titanium(IV) oxide-II ([001] axis strained uniaxially by -1.5%) was studied in r²SCAN, where its frequency of the lowest Γ-point optical mode (negative values denote imaginary frequencies) equals 151.1 cm⁻¹.
hexagonal Ta$_4$RuN$_5$ (tantalum ruthenium nitride) (P$\bar{6}$m2, hexagonal) was studied in PET-OMat-S (machine-learned potential), where its frequency of the lowest Γ-point optical mode (negative values denote imaginary frequencies) equals -166.5 cm⁻¹.
Ba2ZrTiO6 (P4/mmm) was studied in rigid-ion Morse (force field), where its frequency of the lowest Γ-point optical mode (negative values denote imaginary frequencies) equals 104.3 cm⁻¹.
tetragonal Ti-Pt-Pd compound TiPt$_2$Pd (P4mm, tetragonal) was studied in MACE-MPA-0 (machine-learned potential), where its frequency of the lowest Γ-point optical mode (negative values denote imaginary frequencies) equals 62.12 cm⁻¹.